We ran r2SCAN meta-GGA on Al2CuPd [Fm-3m] and found that its modulus of rigidity (G) is 54 GPa and its elastic modulus (E) is 144 GPa.
We ran RPBE on the Al2Si4Ti3(0 0 1) surface [Imm2] and found that its energy of hydrogen adsorption with the revised Perdew–Burke–Ernzerhof (RPBE) functional is -0.19 eV.
We ran r2SCAN meta-GGA on Al3MoSiV [C2] and found that its formation energy is -0.28 eV atom⁻¹.
We ran BEEF-vdW on Er6Pd2Si [P-62m] (remark: 4f moments left out) and found that its total magnetic moment per atom is 0.00 Bohr magnetons per atom.
We ran r2SCAN meta-GGA on BiIr4O14Pb3 [C2/m] and found that its mass density is 10.92 g cm⁻³, its E_compound − E_competing phases is 33 meV/atom, its cohesive energy is 4.66 eV atom⁻¹ and its D(EF) is 0.39 per eV per atom.
We ran r²SCANh on AgBiNa11Nb3O16 [Cm] and found that its calculated Eg (direct) is 2.61 eV, its mass density is 4.64 g cm⁻³ and its E_compound − E_competing phases is 23 meV/atom.
We ran HSE06 hybrid DFT on Al2As2MgTe [Cmc21] and found that its calculated Eg (direct) is 2.70 eV.
We ran r2SCAN meta-GGA on a (1 3 1)-oriented surface of zinc tantalate (ZnTa2O6) [Pbcn] and found that its valence band maximum below the vacuum level is 7.32 eV.
We ran r2SCAN meta-GGA on ruthenium monoarsenide (RuAs) [Pm-3m] (remark: the magnetic order is undecided) and found that its total magnetic moment per atom is 0.17 Bohr magnetons per atom.
When GeO6Ta2 [C2/c] is calculated with HSE06 hybrid DFT, the calculated Eg (direct) is 3.53 eV.
We ran r2SCAN meta-GGA on Fe7Ge4 [Cmcm] and found that its minimum anti-site pair energy is 0.71 eV.
We ran r2SCAN meta-GGA on Lu2N8Sc4W [P-4m2] and found that its modulus of rigidity (G) is 87 GPa and its elastic modulus (E) is 222 GPa.
When CsGa8Pt5 [P4/mbm] is calculated with r2SCAN meta-GGA, the bulk modulus K is 50 GPa.
When S8TaV4 [Cm] is calculated with HSE06 hybrid DFT, the calculated Eg (direct) is 1.10 eV.
When Ta9W [Cmmm] is calculated with r²SCAN+rVV10, the modulus of rigidity (G) is 73 GPa and the elastic modulus (E) is 198 GPa.
When lutetium digermanate (Lu2Ge2O7) [Pnma] is calculated with HSE06 hybrid DFT, the calculated Eg (direct) is 5.42 eV.
We ran r²SCAN+rVV10 on the InS2Sb2Se4Zn(0 0 1) surface [P21/m] and found that its E_surf is 0.14 J m⁻².
When the (110) surface of Ni4Zn3Ge [Im-3m] (slab: large) is calculated with RPBE, the energy of hydrogen adsorption with the revised Perdew–Burke–Ernzerhof (RPBE) functional is -0.40 eV, the energy of sulfur adsorption with the revised Perdew–Burke–Ernzerhof (RPBE) functional is -1.36 eV and the DFT-RPBE ΔΔE_ads(H − S) is 0.96 eV.
We ran r2SCAN meta-GGA on thorium(IV) silicate (ThSiO4) [P21/c] and found that its bulk modulus K is 164 GPa.
We ran r2SCAN meta-GGA on BGeLiO4 [I-4] and found that its bulk modulus K is 98 GPa.
We ran r2SCAN meta-GGA on CaIrZn3 [P4/nmm] and found that its mass density is 7.40 g cm⁻³, its E_compound − E_competing phases is 40 meV/atom, its cohesive energy is 3.08 eV atom⁻¹ and its D(EF) is 0.42 per eV per atom.
When Cs2Li2RbTe2 [I4/mmm] is calculated with r²SCAN+rVV10, the mean atomic volume is 41.8 Å^3/atom.
When Ge12O48Sn11Te [Cmmm] is calculated with B3LYP, the formation energy is -1.55 eV atom⁻¹.
We ran r²SCAN+U+rVV10 on CoMnO4 [Pmc21] and found that its maximum atomic magnetic moment μ_max is 2.67 Bohr magnetons, its Js is 0.76 T and its energy by which FM order is favored over the best competing order is 1 meV per magnetic atom.
We ran r2SCAN meta-GGA on HfNbO4 [I41md] and found that its maximum atomic magnetic moment μ_max is 0.45 Bohr magnetons, its Js is 0.00 T and its energy by which FM order is favored over the best competing order is -10 meV per magnetic atom.
We ran HSE06 hybrid DFT on rhombohedral potassium metaniobate and found that its calculated Eg (direct) is 4.50 eV.
We ran r2SCAN meta-GGA on the B7Ga2HfMgSc2(0001) surface [R-3m] and found that its E_surf is 0.77 J m⁻².
We ran r2SCAN meta-GGA on Sc2Zr3S9 [C2/m] and found that its modulus of rigidity (G) is 25 GPa and its elastic modulus (E) is 64 GPa.
We ran r2SCAN meta-GGA on WRu2Os [Cmcm] and found that its modulus of rigidity (G) is 194 GPa and its elastic modulus (E) is 492 GPa.
We ran r2SCAN meta-GGA on the Ge2NaO5Rb(0 2 1) surface [P21/c] and found that its E_surf is 0.67 J m⁻².
When orthorhombic ZnGeN2 [Pna21] is calculated with r2SCAN meta-GGA, the formation energy is -0.32 eV atom⁻¹.
When the CdCl4ITl3(1 0 0) surface [C2/m] is calculated with r²SCAN+rVV10, the valence band maximum below the vacuum level is 5.55 eV.